At the r²SCAN level, the defect chalcopyrite HgGa2Te4 (101) surface (I-4) shows a surface energy of 0.31 J/m2.
At the r²SCAN level, the Hf2CuSi2 (112) surface (C2/m) shows a surface energy of 1.92 J/m2.
At the r²SCAN level, the Y12Ni6Cd (110) surface (Im-3) shows a surface energy of 1.12 J/m2.
At the r²SCAN level, the Tb2OSeF2 (11-20) surface (P63/m) (remark: may be polar) shows a surface energy of 0.95 J/m2.
According to r2SCAN+rVV10, the Ba2W3O10 (001) surface (C2/m) has a surface energy of 0.89 J/m2.
According to r²SCAN, the (011) surface of VNi2P3 (Pnma) (no spin) has a surface energy of 0.98 J/m2.
According to r2SCAN+rVV10, the CuHg2AlSe4 (101) surface (I-4) (remark: may be polar) has a surface energy of 0.52 J/m2.
At the r2SCAN+rVV10 level, the Nb4H3Se2S6 (0001) surface (P-6m2) shows a surface energy of 0.18 J/m2.